DFT results

TiF4* → TiF3* + F* step on Al-terminated Al3Ti(110) at a CH3 precoverage of 7.1 nm⁻², 1.4 nm² cell; rev-vdW-DF2 (remark: the layer has a lower arrangement that the search missed; counts from the reactant's rearranged layer; the top may be too high, as its layer is in a higher form than the reactant's; the search may have missed a lower arrangement of the layer; the layer is metastable); length of the breaking Ti-F bond in the transition state: 2.47 Å; TS imaginary mode frequency with a frozen slab (absolute value): 44 cm-1; transition-state net Bader charge of the adsorbate: -1.75 e; change in forward activation energy on including zero-point energy: 0.00 eV